Calculated properties

InMn2CuTe4 in #121 by r2SCAN+rVV10 → density ρ 5.48 g/cm3, decomposition energy ΔE_d (compound minus competing phases) 14 meV atom⁻¹, cohesive energy E_c 3.39 eV atom⁻¹
MgBe2Se3 in Cc by r2SCAN → density ρ 3.88 g/cm3, decomposition energy ΔE_d (compound minus competing phases) 53 meV atom⁻¹, cohesive energy E_c 3.88 eV atom⁻¹
ZrAc3As5 in #176 by r2SCAN → density ρ 7.95 g/cm3, decomposition energy ΔE_d (compound minus competing phases) 36 meV atom⁻¹, cohesive energy E_c 4.87 eV atom⁻¹, Fermi-level density of states 0.26 per eV per atom
NiGd3 in #62 by PBE → density ρ 8.20 g/cm3, decomposition energy ΔE_d (compound minus competing phases) -11 meV atom⁻¹, cohesive energy E_c 4.18 eV atom⁻¹, Fermi-level density of states 1.38 per eV per atom